{"compound": "Y3Mg2RhIr2Sn", "space_group": "Amm2", "method": "r2SCAN", "states at the Fermi level per eV per atom of its element (Y 4d)": 0.68, "states at the Fermi level per eV per atom of its element (Rh 4d)": 0.50, "states at the Fermi level per eV per atom of its element (Ir 5d)": 0.38, "states at the Fermi level per eV per atom of its element (Sn 5s)": 0.044, "states at the Fermi level per eV per atom of its element (Sn 5p)": 0.67}
{"compound": "TiZnAl2", "space_group": "P4/mmm", "method": "r2SCAN", "states at the Fermi level per eV per atom of its element (Ti 3d)": 0.80, "states at the Fermi level per eV per atom of its element (Zn 3d)": 0.012, "states at the Fermi level per eV per atom of its element (Al 3p)": 0.12}
{"compound": "La5RuTe2", "space_group": "Pbam", "method": "r2SCAN+rVV10", "states at the Fermi level per eV per atom of its element (La 5d)": 0.75, "states at the Fermi level per eV per atom of its element (La 4f)": 0.092, "states at the Fermi level per eV per atom of its element (Ru 4d)": 0.24, "states at the Fermi level per eV per atom of its element (Te 5s)": 0.005, "states at the Fermi level per eV per atom of its element (Te 5p)": 0.065}
{"compound": "NiIrCu14", "space_group": "Amm2", "method": "r2SCAN", "states at the Fermi level per eV per atom of its element (Ni 3d)": 1.44, "states at the Fermi level per eV per atom of its element (Ir 5d)": 1.25, "states at the Fermi level per eV per atom of its element (Cu 3d)": 0.14}
{"compound": "Zr6Fe7", "space_group": "R-3m", "method": "r2SCAN", "states at the Fermi level per eV per atom of its element (Zr 4d)": 0.63, "states at the Fermi level per eV per atom of its element (Fe 3d)": 0.41}
{"compound": "Li4Sm3Ge4", "space_group": "Immm", "method": "r2SCAN", "states at the Fermi level per eV per atom of its element (Sm 5d)": 0.36, "states at the Fermi level per eV per atom of its element (Ge 4s)": 0.009, "states at the Fermi level per eV per atom of its element (Ge 4p)": 0.31}
{"compound": "Ca2Ag3Ga4Sn", "space_group": "P-4m2", "method": "r2SCAN", "states at the Fermi level per eV per atom of its element (Ca 3d)": 0.32, "states at the Fermi level per eV per atom of its element (Ag 4d)": 0.071, "states at the Fermi level per eV per atom of its element (Ga 4s)": 0.050, "states at the Fermi level per eV per atom of its element (Ga 4p)": 0.49, "states at the Fermi level per eV per atom of its element (Sn 5s)": 0.024, "states at the Fermi level per eV per atom of its element (Sn 5p)": 0.23}
{"compound": "La2Au3Si", "space_group": "Fmmm", "method": "r2SCAN", "states at the Fermi level per eV per atom of its element (La 5d)": 0.88, "states at the Fermi level per eV per atom of its element (La 4f)": 0.11, "states at the Fermi level per eV per atom of its element (Au 5d)": 0.069, "states at the Fermi level per eV per atom of its element (Si 3p)": 0.45}
{"compound": "Rh3Ir2", "space_group": "P21/m", "method": "r2SCAN", "states at the Fermi level per eV per atom of its element (Rh 4d)": 1.12, "states at the Fermi level per eV per atom of its element (Ir 5d)": 0.93}
{"compound": "SrPt5Ge3", "space_group": "Cmcm", "method": "r2SCAN", "states at the Fermi level per eV per atom of its element (Sr 4d)": 0.24, "states at the Fermi level per eV per atom of its element (Pt 5d)": 0.29, "states at the Fermi level per eV per atom of its element (Ge 4s)": 0.056, "states at the Fermi level per eV per atom of its element (Ge 4p)": 0.33}
{"compound": "LaRhPdSn", "space_group": "P-3m1", "method": "r2SCAN", "states at the Fermi level per eV per atom of its element (La 5d)": 0.61, "states at the Fermi level per eV per atom of its element (La 4f)": 0.066, "states at the Fermi level per eV per atom of its element (Rh 4d)": 0.43, "states at the Fermi level per eV per atom of its element (Pd 4d)": 0.31, "states at the Fermi level per eV per atom of its element (Sn 5s)": 0.027, "states at the Fermi level per eV per atom of its element (Sn 5p)": 0.76}
{"compound": "Sr8Au2In", "space_group": "C2/m", "method": "r2SCAN", "states at the Fermi level per eV per atom of its element (Sr 4d)": 0.66, "states at the Fermi level per eV per atom of its element (Au 5d)": 0.028, "states at the Fermi level per eV per atom of its element (In 5s)": 0.019, "states at the Fermi level per eV per atom of its element (In 5p)": 1.00}
{"compound": "TiTaMoRu", "space_group": "P4mm", "method": "r2SCAN", "states at the Fermi level per eV per atom of its element (Ti 3d)": 0.47, "states at the Fermi level per eV per atom of its element (Ta 5d)": 0.41, "states at the Fermi level per eV per atom of its element (Mo 4d)": 1.27, "states at the Fermi level per eV per atom of its element (Ru 4d)": 0.49}
{"compound": "BaIrAl", "space_group": "Pnma", "method": "r2SCAN", "states at the Fermi level per eV per atom of its element (Ba 5d)": 0.48, "states at the Fermi level per eV per atom of its element (Ir 5d)": 0.31, "states at the Fermi level per eV per atom of its element (Al 3p)": 0.34}
{"compound": "Sc2Ni2Au", "space_group": "P4/mbm", "method": "r2SCAN", "states at the Fermi level per eV per atom of its element (Sc 3d)": 0.85, "states at the Fermi level per eV per atom of its element (Ni 3d)": 0.39, "states at the Fermi level per eV per atom of its element (Au 5d)": 0.069}
{"compound": "La2CrRh3As4", "space_group": "P-4m2", "method": "r2SCAN", "states at the Fermi level per eV per atom of its element (La 5d)": 0.36, "states at the Fermi level per eV per atom of its element (La 4f)": 0.093, "states at the Fermi level per eV per atom of its element (Cr 3d)": 0.61, "states at the Fermi level per eV per atom of its element (Rh 4d)": 0.49, "states at the Fermi level per eV per atom of its element (As 4s)": 0.038, "states at the Fermi level per eV per atom of its element (As 4p)": 0.26}